Computed values

[r²SCAN] tetragonal Al4ZnPd [I41/amd, #141]: unscreened Drude plasma energy = 6.97 eV, smallest principal value of unscreened ħω_p = 6.86 eV, lowest volume plasmon energy Ep = 15.73 eV, solar absorptance αs (opaque) = 32 %, visible light transmittance of a 10 nm film = 32 %, width of the hyperbolic frequency range = 0.00 eV
[r²SCAN] monoclinic AuPt5La6 [C2/m, #12]: unscreened Drude plasma energy = 4.44 eV, smallest principal value of unscreened ħω_p = 4.39 eV, lowest volume plasmon energy Ep = 2.52 eV, energy width of the transparent range above the plasmon = 0.00 eV, localized surface plasmon resonance quality factor −ε1/ε2 at 633 nm = 1.1, solar absorptance αs (opaque) = 40 %